Computed values

- In2GeSiO7 in #8, +0.75% [100] uniaxial strain: SevenNet-l3i5+D3(BJ) (machine-learned potential) strain energy per atom 0.248 meV/atom, uniaxial stress σ (positive in tension) 0.850 GPa
- SnGe3 in #115, biaxially strained by +2% in the (100) plane, cell otherwise fixed: GFN1-xTB (tight binding) strain energy per atom 9.720 meV/atom, average in-plane normal stress (+ tensile, − compressive) 2.811 GPa
- MgRh6P4 in #187, biaxially strained by +2% in the (0001) plane, cell otherwise fixed: PET-MAD-S 1.6 (machine-learned potential) strain energy per atom 14.58 meV/atom, average in-plane normal stress (+ tensile, − compressive) 8.181 GPa
- Ti2CrCN2 in #164, biaxially strained by -2.25% in the (11-20) plane, cell otherwise fixed: PET-OMat-S (machine-learned potential) strain energy per atom 18.73 meV/atom, average in-plane normal stress (+ tensile, − compressive) -14.81 GPa
- ScPb2SbO6 in Fm-3m, +4.5% biaxial strain in the (001) plane: PBEsol strain energy per atom 45.56 meV/atom, average in-plane normal stress (+ tensile, − compressive) 11.29 GPa
- Pb2Cd2SnTe5 in #160, biaxially strained by +1.5% in the (0001) plane, cell otherwise fixed: r2SCAN strain energy per atom 4.160 meV/atom, average in-plane normal stress (+ tensile, − compressive) 1.478 GPa
- Ga2TeSe in #187, -1.6% [1-100] uniaxial strain: PBEsol+D3(BJ) strain energy per atom 1.752 meV/atom, uniaxial stress σ (positive in tension) -1.291 GPa
- MgZn3S2Se2 in #156, -2.25% [0001] uniaxial strain: PBE strain energy per atom 3.353 meV/atom, uniaxial stress σ (positive in tension) -2.095 GPa
- Co5Ni in P2/m, +1.5% biaxial strain in the (001) plane: PBEsol (remark: doubtful) strain energy per atom 7.023 meV/atom
- RhSn in P213, +1% uniaxial strain along [110], other dimensions held: LDA strain energy per atom 1.229 meV/atom, uniaxial stress σ (positive in tension) 2.556 GPa
- alpha-sodium hydroxide, +3% (001) biaxial strain: PET-OMat-S (machine-learned potential) strain energy per atom 3.315 meV/atom, average in-plane normal stress (+ tensile, − compressive) 1.454 GPa
- NiSnAs2 in #160, uniaxially strained by +2% along [11-20], zero transverse strain: PET-OMAD-S (machine-learned potential) strain energy per atom 2.890 meV/atom, uniaxial stress σ (positive in tension) 2.040 GPa
- CdZnSn4O10 in #38, +1% (010) biaxial strain: LDA strain energy per atom 2.003 meV/atom, average in-plane normal stress (+ tensile, − compressive) 2.406 GPa
- WMo3Se3S3Te2 in Pm, +4.5% biaxial strain in the (001) plane: MACE-MPA-0+D3(BJ) (machine-learned potential) strain energy per atom 47.16 meV/atom, average in-plane normal stress (+ tensile, − compressive) 7.662 GPa
- Cd2SeTe in #160, -3.6% (0001) biaxial strain: bond-order (force field) strain energy per atom 18.34 meV/atom, average in-plane normal stress (+ tensile, − compressive) -2.859 GPa
- Si2CGe in #160, -1.5% [0001] uniaxial strain: PET-OMat-S (machine-learned potential) strain energy per atom 1.996 meV/atom, uniaxial stress σ (positive in tension) -2.724 GPa
- AuCuPd in #10, shear strain of +1.2% between the [100] and [010] directions: MACE-MPA-0 (machine-learned potential) strain energy per atom 0.401 meV/atom, σ_shear 0.693 GPa
- MgZnO2 in #156, biaxially strained by -3% in the (10-10) plane, cell otherwise fixed: rigid-ion Morse (force field) strain energy per atom 24.84 meV/atom, average in-plane normal stress (+ tensile, − compressive) -15.49 GPa
- In6Sn in #12, biaxially strained by +1.5% in the (001) plane, cell otherwise fixed: PBEsol (remark: doubtful) strain energy per atom 3.868 meV/atom
- Sn3Ge3N8 in #174, -1% (0001) biaxial strain: SevenNet-l3i5 (machine-learned potential) strain energy per atom 2.240 meV/atom, average in-plane normal stress (+ tensile, − compressive) -2.393 GPa
- D8m pentatungsten trisilicide, -1% [001] uniaxial strain: PET-OMAD-S (machine-learned potential) strain energy per atom 1.495 meV/atom, uniaxial stress σ (positive in tension) -3.451 GPa
- Mg2Sc2AlGaO8 in #6, +0.8% [100] uniaxial strain: PET-OMat-S (machine-learned potential) strain energy per atom 0.409 meV/atom, uniaxial stress σ (positive in tension) 1.432 GPa
- lead iron tantalate in #225, +3% [111] uniaxial strain: SevenNet-l3i5 (machine-learned potential) (remark: not the ground state) strain energy per atom 7.166 meV/atom, uniaxial stress σ (positive in tension) 5.802 GPa
- Ti10Ge5Si in #38, +2% (100) biaxial strain: PET-OMAD-S (machine-learned potential) strain energy per atom 12.41 meV/atom, average in-plane normal stress (+ tensile, − compressive) 6.203 GPa